Simulation summary

tungsten sulfide selenide (P-3m1, #164), H interstitial (H(i)) | the study of a defect in HSE06 (with r2SCAN+rVV10's lattice and size correction) | defect acceptor ionization energy EA − EV calculated with HSE06: 1.26 eV | distance of the deepest charge transition level from the closer band edge, calculated with HSE06: 0.36 eV | interstitial H donor level below the CBM (HSE06): 0.36 eV | H⁺ interstitial formation energy at the valence band edge with respect to gas-phase H2 (HSE06 hybrid functional): 1.40 eV
Sm2As4O9 (P-1, #2), Se substituting for As (SeAs) | the study of a defect in HSE06 (with r2SCAN's lattice and size correction) (remark: 4f levels left out) | defect acceptor ionization energy EA − EV calculated with HSE06: 2.20 eV | distance of the deepest charge transition level from the closer band edge, calculated with HSE06: 2.20 eV | HSE06 donor transition level of the dopant below the conduction-band minimum: 2.29 eV
Zn4CdTe4Se (Imm2, #44), F substituting for Te (FTe) | the study of a defect in HSE06 (with r2SCAN+rVV10's lattice and size correction) | defect acceptor ionization energy EA − EV calculated with HSE06: 1.36 eV | distance of the deepest charge transition level from the closer band edge, calculated with HSE06: 0.68 eV | F donor level below the conduction band minimum (HSE06): 0.68 eV
uzonite (tetraarsenic pentasulfide), Al substituting for As (AlAs) | the study of a defect in HSE06 (with r2SCAN+rVV10's lattice and size correction) | defect acceptor ionization energy EA − EV calculated with HSE06: 2.30 eV | distance of the deepest charge transition level from the closer band edge, calculated with HSE06: 0.28 eV